{"formula": "CdHg2Zn2Se5", "sg": "I-4m2", "xc": "HSE06", "computed smallest direct gap [eV]": 0.954}
{"formula": "V8Rh", "sg": "I4/mmm", "case": "+2.4% uniaxial strain along [001]", "xc": "LDA", "computed band gap [eV]": 0.0}
{"formula": "V4CN3", "sg": "Cmm2", "case": "on the lattice of Ta4CN3", "xc": "rev-vdW-DF2", "computed band gap [eV]": 0.0}
{"formula": "orthorhombic AgAu₄Ba₂Cd₂Zn", "sg": "C222", "xc": "GGA-PBEsol", "remark": "doubtful", "density of states within about 0.2 eV of the Fermi level [states/eV per atom]": 0.400}
{"formula": "RbKNaAs", "sg": "P63mc", "xc": "BLYP", "elastic constant C44 [GPa]": 7.98, "Poisson's ratio (Hill average)": 0.247, "longitudinal speed of sound in a polycrystal [km/s]": 2.774, "transverse speed of sound in a polycrystal [km/s]": 1.608, "elastic Debye temperature [K]": 158.4}
{"formula": "orthorhombic HgSe", "sg": "Pnma", "case": "-2.25% (100) biaxial strain", "xc": "r2SCANh", "computed band gap [eV]": 0.8, "experiment": "unstrained HgSe (F-43m): band gap 0.0 eV (zero-gap material)"}
{"formula": "tetragonal IrTi₂", "sg": "I4/mmm", "xc": "HSE06", "remark": "without LO-TO splitting", "top optical phonon [cm⁻¹]": 387}
{"formula": "rhombohedral Ca₂Pd₃Si", "sg": "R3̄m", "case": "+2% (112̄0) biaxial strain", "xc": "GGA-PBEsol", "lowest optical phonon at the zone centre (negative if imaginary) [cm⁻¹]": 82.98}
{"formula": "orthorhombic Al₄V₃", "sg": "Immm", "xc": "PET-OMAD-S (machine-learned potential)", "energy of formation [eV per atom]": -0.1}
{"formula": "orthorhombic O₄PbSi", "sg": "Cmmm", "case": "same cell size and shape as SnSiO₄", "xc": "r²SCAN", "mean distance to the nearest neighbour [Å]": 1.800, "mean distance from the Pb site to its 6 nearest neighbours [Å]": 2.073}
{"formula": "tetragonal CdSeTe₂Zn₂", "sg": "I4̄m2", "xc": "GGA-PBEsol", "volume [Å³ per atom]": 28}
{"formula": "B2 VRu", "sg": "Pm-3m", "xc": "r²SCAN", "energy of formation [eV per atom]": -0.3}
{"formula": "ZrVSn", "sg": "P4/nmm", "xc": "PET-OMAD-S (machine-learned potential)", "volume [Å³ per atom]": 19}
{"formula": "tetragonal ordered Zn₀.₅Hg₀.₅S", "sg": "I4̄2d", "xc": "optB88-vdW", "bulk modulus [GPa]": 61}
{"formula": "w-BN", "sg": "P6₃mc", "case": "ε_[112̄0] = -4.5%, uniaxial", "xc": "r²SCAN", "mean transverse strain [%]": 0.409}
{"formula": "monoclinic AgHfO₅P", "sg": "C2/c", "xc": "GGA-PBEsol", "volume [Å³ per atom]": 13}